ordered Zn0.5Cd0.5Te [P-4m2] (+2.4% biaxial strain parallel to (001)) was studied in bond-order (force field), where its strain energy per atom equals 6.161 meV atom⁻¹ and its average in-plane normal stress (+ tensile, − compressive) equals 1.324 GPa.
CdHg4Te5 [I-4m2] (+1.5% biaxial strain in the (100) plane, other dimensions held) was studied in PET-OMat-S+D3(BJ) (machine-learned potential), where its strain energy per atom equals 4.244 meV atom⁻¹ and its average in-plane normal stress (+ tensile, − compressive) equals 1.202 GPa.
sodium manganese hydride (NaMnH3) [Pm-3m] (+0.75% biaxial strain parallel to (111)) was studied in MS2 (remark: not the ground state; doubtful: it includes the strain energy of another functional's geometry), where its strain energy per atom equals -0.530 meV atom⁻¹.
AuCuPd [P2/m] (+2.4% shear strain between [100] and [010]) was studied in EAM (force field) (remark: doubtful: it relaxed to a cell whose proportions differ from the given one's by over 8%), where its strain energy per atom equals 1.175 meV atom⁻¹ and its shear stress σs equals 1.059 GPa.
zinc-blende CdTe [F-43m] (+4.5% shear strain between [110] and [001]) was studied in Stillinger-Weber (force field), where its strain energy per atom equals 3.854 meV atom⁻¹ and its shear stress σs equals 0.796 GPa.
Within GGA-PBEsol, ordered Hf0.25Ti0.75O2 [P2] (uniaxially strained by +2% along [001], zero transverse strain) is found to have a strain energy per atom of 4.368 meV atom⁻¹ and a uniaxial stress σ (positive in tension) of 6.873 GPa.
platinum silicide (Pt2Si3) [P63/mmc] (-1.6% biaxial strain parallel to (0001)) was studied in MACE-MPA-0 (machine-learned potential), where its strain energy per atom equals 7.086 meV atom⁻¹ and its average in-plane normal stress (+ tensile, − compressive) equals -4.434 GPa.
Within GGA-PBEsol, a 2D sheet of gallium selenide (GaSe) (+1.6% uniaxial strain along the shortest lattice vector) is found to have a strain energy per atom of 1.511 meV atom⁻¹ and a uniaxial membrane stress (negative in compression) of 1.079 N/m.
Al2Ga6NP7 [Pm] (+1.6% biaxial strain parallel to (100)) was studied in GFN1-xTB (tight binding), where its strain energy per atom equals 4.542 meV atom⁻¹ and its average in-plane normal stress (+ tensile, − compressive) equals 2.110 GPa.
rhodium platinum oxide (RhPtO4) [Cmmm] (uniaxial [010] strain of +0.75%) was studied in MACE-MPA-0 (machine-learned potential), where its strain energy per atom equals 0.578 meV atom⁻¹ and its uniaxial stress σ (positive in tension) equals 2.139 GPa.
Within EAM (force field), the Ta-W-Pt compound Ta3W2Pt5 [P4/mmm] (-2.25% biaxial (001) strain at constant perpendicular cell length) (remark: doubtful: it relaxed to a cell whose proportions differ from the given one's by over 8%) is found to have a strain energy per atom of 22.23 meV atom⁻¹ and an average in-plane normal stress (+ tensile, − compressive) of -10.35 GPa.
Within SevenNet-l3i5 (machine-learned potential), gallium aluminum oxide (GaAlO3) [R3c] (uniaxial [0001] strain of -1.5%) is found to have a strain energy per atom of 2.177 meV atom⁻¹ and a uniaxial stress σ (positive in tension) of -4.936 GPa.
Within r²SCAN, the La-Pt compound LaPt5 [P6/mmm] (+1.8% [1-100]/[11-20] shear strain) is found to have a strain energy per atom of 1.239 meV atom⁻¹ and a shear stress σs of 1.185 GPa.
Within DFT-LDA, ordered In0.5Ga0.5S [P-6m2] (+4.5% biaxial strain parallel to (0001)) is found to have a strain energy per atom of 30.42 meV atom⁻¹ and an average in-plane normal stress (+ tensile, − compressive) of 4.475 GPa.
ordered Sn0.25Si0.75 [R3m] (+3% biaxial strain parallel to (0001)) was studied in SevenNet-0 (machine-learned potential), where its strain energy per atom equals 15.03 meV atom⁻¹ and its average in-plane normal stress (+ tensile, − compressive) equals 3.291 GPa.
ordered HfSn0.5Si0.5O4 [P-1] (+1% biaxial strain parallel to (010)) was studied in GGA-PBEsol, where its strain energy per atom equals 2.378 meV atom⁻¹ and its average in-plane normal stress (+ tensile, − compressive) equals 3.681 GPa.
ordered Cd0.5Hg0.5ZrS3 [R32] (+0.8% biaxial strain parallel to (0001)) was studied in GGA-PBEsol, where its strain energy per atom equals 1.228 meV atom⁻¹ and its average in-plane normal stress (+ tensile, − compressive) equals 1.161 GPa.
Within GGA-PBE, B2AsSb [P3m1] (-2.4% biaxial strain in the (0001) plane) is found to have a strain energy per atom of 18.91 meV atom⁻¹ and an average in-plane normal stress (+ tensile, − compressive) of -8.017 GPa.
Within PET-OMat-S+D3(BJ) (machine-learned potential), ordered AlTe0.5Se0.25S0.25 [P3m1] (+1.6% biaxial strain parallel to (0001)) is found to have a strain energy per atom of 4.002 meV atom⁻¹ and an average in-plane normal stress (+ tensile, − compressive) of 1.485 GPa.
the Au-Pb-Sn compound AuPb2Sn2 [Ccc2] (-1% biaxial strain parallel to (001)) was studied in MACE-MPA-0 (machine-learned potential), where its strain energy per atom equals 0.902 meV atom⁻¹ and its average in-plane normal stress (+ tensile, − compressive) equals -0.519 GPa.
Within r²SCAN, copper zinc tin selenide (Cu2ZnSnSe4) [I-42m] (+1.2% biaxial strain parallel to (001)) is found to have a strain energy per atom of 1.446 meV atom⁻¹ and an average in-plane normal stress (+ tensile, − compressive) of 0.855 GPa.
CsCl-type HgLi (uniaxial [110] strain of -1.5%) was studied in PET-OMat-S (machine-learned potential), where its strain energy per atom equals 0.771 meV atom⁻¹ and its uniaxial stress σ (positive in tension) equals -0.895 GPa.
Within PET-OMat-S (machine-learned potential), ordered Ge0.75Si0.25 [P-4m2] (+4.5% [100]/[001] shear strain) is found to have a strain energy per atom of 8.735 meV atom⁻¹ and a shear stress σs of 2.659 GPa.
Within PBE+D3(BJ), ordered In0.75Ga0.25Te0.5Se0.5 [P3m1] (uniaxially strained by +2% along [1-100], zero transverse strain) is found to have a strain energy per atom of 1.946 meV atom⁻¹ and a uniaxial stress σ (positive in tension) of 1.200 GPa.